Computed values

Compound  Space group  System  Functional  Remark  Mean electron mass [m_e]
Tl₄O₅Te  #87  -  DFT (PBEsol)  -  0.32
C₁₀H₁₂P₂O₄  #2  at p = 2 GPa  SOGGA11  -  1.92
C₆F₄Br₂  #14  with the lattice vectors of C₆F₄I₂  r²SCAN+D3(BJ)  -  0.72
ZnGaAlS₄  #82  -  optB88-vdW  -  0.26
MgNbOsAl  #216  -  DFT-LDA  doubtful: the gap is so narrow that the bands may be inverted  0.29
RhTeBr  #156  -  vdW-DF  -  1.06
RbAgHgTe₂  #119  -  r2SCAN meta-GGA  -  0.11
C₁₆H₁₀ZnN₄O₂  #2  at p = 2 GPa  LAK  doubtful  6.43
GeC  R3m  on the lattice of SiC  LAK  -  0.48
CaZn₅O₆  #156  -  BLYP  -  0.22
Tl₂GeSe₃  #2  (001) in-plane biaxial strain of +0.75%  DFT (PBEsol)  -  0.49
KTlO  C2/m  -3.6% uniaxial strain along [010]  WC  -  0.38
tetragonal CaTiO3  I4/mcm  +0.75% uniaxial strain along [110]  SOGGA11  doubtful  0.83
CBr3F3Ge  C2/m  at 4 GPa  optB88-vdW  -  1.42
Na₂ZnSiS₄  #7  -  N12  -  0.34
Na₅PO₄Te  #129  -  AM05  -  0.37
InAl₃SbAs₃  #156  (0001) in-plane biaxial strain of +2%  DFT (PBEsol)  -  0.07
C5H9Cl4Hg2NO2  P1  -  HSE06+D3  -  1.01
Ru₂As₃P  #6  -  DFT (PBEsol)  -  0.70
potassium hexafluoroplatinate(IV)  #164  -  DFT-LDA  doubtful  2.90
NaLiInSbS₄  #10  -  r2SCAN meta-GGA  -  0.45
CaBiSe₂Br  #12  (001) in-plane biaxial strain of -1.5%  N12  -  0.30
α-silver gallium oxide  -  -  DFT-LDA  -  0.36
C₁₀H₁₀O₄Te₂  #2  at p = 1.5 GPa  rVV10  doubtful: the cell isn't fully relaxed  1.67
magnesium sesquicarbide  #58  (001) in-plane biaxial strain of +1%  LMBJ  -  0.52
Ba₂TlNbO₆  #148  ε_[0001] = +0.8%, uniaxial  HSE06 hybrid DFT  -  0.35
Rb₂BaCd₂S₄  #12  -  r2SCAN meta-GGA  -  0.31
Zn6S3Se2Te  R3m  -  MS0  -  0.15
CuZnHgBSe₄  #82  -  r2SCAN meta-GGA  -  0.09
cesium sodium scandium chloride double perovskite  -  +2% (001) biaxial strain, out-of-plane dimension fixed  mBEEF  doubtful: the result may have an error that comes from the set-up or the analysis  4.41
Cs2GeCl3Br  I4mm  -  r2SCAN meta-GGA  -  0.27
CuVF₆  #148  -  r2SCAN meta-GGA  -  1.42